Computed values

GaBPSb (P3m1), neutral Sb-on-B antisite, 36-atom cell
functional: r2SCAN+rVV10
calculated ε(lowest unoccupied) − ε(highest occupied): 0.000 eV

FeTi3S6 (P-31c, #163), neutral iron-on-titanium antisite defect (site 2 of 2), supercell size: 40 atoms, reference: pure elements
functional: r2SCAN
E_form: 3.0 eV

MoRh3Zn2 (P4/mmm)
functional: r2SCAN
unit-cell edge length a: 2.846 Å
unit-cell edge length c: 10.15 Å
density: 10.81 g/cc
average distance from each atom to its closest neighbor: 2.610 Å
separation of the closest pair of atoms: 2.575 Å

(11-20)-oriented ZrSc3 surface (P-6m2, #187), film 6.5 angstroms in thickness
functional: PBEsol
calculated energy gap: 0.0 eV